Calculated properties

crystal, symmetry, system, expt., theory, remark, result
GaBC, P-6m2, -, -, LDA, doubtful: it relaxed to a cell whose proportions differ from the given one's by over 8%, lowest zone-center optical phonon frequency (negative if imaginary) -130.4 1/cm
Cu2HgHfS4, I-42m, -, -, SevenNet-l3i5 (machine-learned potential), -, lowest zone-center optical phonon frequency (negative if imaginary) 42.45 1/cm
Sc5GaN6, C2/m, -, -, PET-MAD-S 1.6 (machine-learned potential), -, lowest zone-center optical phonon frequency (negative if imaginary) 99.70 1/cm
hexagonal close-packed Ti, -, -, -, RPBE, -, lowest zone-center optical phonon frequency (negative if imaginary) 136.9 1/cm
InPS4, I-4, -, -, PET-OMAD-S+D3(BJ) (machine-learned potential), -, lowest zone-center optical phonon frequency (negative if imaginary) 85.28 1/cm
C3Si2, R3m, -, -, PBEsol, -, lowest zone-center optical phonon frequency (negative if imaginary) 139.1 1/cm
Cs2AgGaCl6, P-3m1, -, -, SevenNet-l3i5+D3(BJ) (machine-learned potential), -, lowest zone-center optical phonon frequency (negative if imaginary) 32.56 1/cm
Co2Li11, I-43m, -, -, SevenNet-l3i5 (machine-learned potential), not the ground state, lowest zone-center optical phonon frequency (negative if imaginary) 88.79 1/cm
BaSrF2I2, R-3m, -, -, PET-MAD-S 1.6 (machine-learned potential), -, lowest zone-center optical phonon frequency (negative if imaginary) 11.34 1/cm
Ti3Si3N8, P-6, -, -, PBE, -, lowest zone-center optical phonon frequency (negative if imaginary) 125.2 1/cm; ε_∞ (isotropic average) 6.479
Mg3Al2N4, C2/c, -0.75% (010) biaxial strain, -, PBEsol, -, lowest zone-center optical phonon frequency (negative if imaginary) 168.3 1/cm; ε_∞ (isotropic average) 4.891; directionally averaged long-wavelength refractive index 2.212
Ge-II, -, -, -, PBEsol, -, lowest zone-center optical phonon frequency (negative if imaginary) 72.88 1/cm
CdI2-type TiTe2, -, +3% (0001) biaxial strain, -, PBE+D3(BJ), -, lowest zone-center optical phonon frequency (negative if imaginary) 100.7 1/cm
Pb2ZrTiO6, P4/mmm, -, -, SevenNet-l3i5 (machine-learned potential), -, lowest zone-center optical phonon frequency (negative if imaginary) -291.5 1/cm
cubic perovskite NaMgF3, -, -, "NaMgF3 (neighborite): refractive index 1.364 (at 589 nm, single value for anisotropic crystal); NaMgF3 (neighborite, Pnma): size of the birefringence 0.003 (at 589 nm)", PBE, -, lowest zone-center optical phonon frequency (negative if imaginary) -49.18 1/cm; ε_∞ (isotropic average) 1.909; directionally averaged long-wavelength refractive index 1.382; birefringence (n_e − n_o) 0.000
Ru3Ni, P-6m2, "+3% (0001) biaxial strain, out-of-plane dimension fixed", -, PBE, -, lowest zone-center optical phonon frequency (negative if imaginary) 118.7 1/cm
cubic perovskite CsPbBr3, -, +3.6% [110]/[001] shear strain, -, PET-OMAD-S (machine-learned potential), -, lowest zone-center optical phonon frequency (negative if imaginary) -26.91 1/cm
InN, -, -0.75% (0001) biaxial strain, -, PET-OMAD-S (machine-learned potential), -, lowest zone-center optical phonon frequency (negative if imaginary) 76.77 1/cm
Ge4Se3S, Pm-3m, -, -, PBE, -, lowest zone-center optical phonon frequency (negative if imaginary) -134.7 1/cm
SnWTe8, P422, constrained to the TiWTe8 lattice, -, PET-OMat-S (machine-learned potential), -, lowest zone-center optical phonon frequency (negative if imaginary) -48.83 1/cm
L10 CoPt, P4/mmm, -, -, PBEsol, -, lowest zone-center optical phonon frequency (negative if imaginary) 162.7 1/cm
Li4Fe4PAs3, Amm2, -, -, MACE-MPA-0 (machine-learned potential), -, lowest zone-center optical phonon frequency (negative if imaginary) 81.43 1/cm
Ga2AlSb3, Imm2, at a pressure of 4.5 GPa, -, PBE, -, lowest zone-center optical phonon frequency (negative if imaginary) 51.98 1/cm
ScIn3Al2N6, P3m1, -, -, PET-OMAD-S (machine-learned potential), -, lowest zone-center optical phonon frequency (negative if imaginary) 50.75 1/cm
Mo2S3Se, P3m1, -, -, MACE-MPA-0+D3(BJ) (machine-learned potential), -, lowest zone-center optical phonon frequency (negative if imaginary) 23.14 1/cm
Co3Pd3Ni2, Pmm2, -, -, PET-OMat-S (machine-learned potential), -, lowest zone-center optical phonon frequency (negative if imaginary) 59.72 1/cm
CoCu2, Fm-3m, -, -, PBE, -, lowest zone-center optical phonon frequency (negative if imaginary) 173.4 1/cm
ZrGeO4, Pmn2_1, -, -, SevenNet-0+D3(BJ) (machine-learned potential), -, lowest zone-center optical phonon frequency (negative if imaginary) 97.22 1/cm
CoAg2Al, P3m1, -, -, PBEsol, -, lowest zone-center optical phonon frequency (negative if imaginary) 62.65 1/cm
MnFePtPd, P4mm, -, -, MACE-MPA-0 (machine-learned potential), not the ground state, lowest zone-center optical phonon frequency (negative if imaginary) 87.79 1/cm
Ag2ClBr, P3m1, -, -, GFN1-xTB (tight binding), -, lowest zone-center optical phonon frequency (negative if imaginary) 27.23 1/cm
SnSiC2, P-4m2, +3% (110) biaxial strain, -, rSCAN, -, lowest zone-center optical phonon frequency (negative if imaginary) 233.6 1/cm